DFT results

Q: What does r2SCAN meta-GGA give for Mn2FeGe in P4/mmm?
A: The formation energy is -0.11 eV/atom.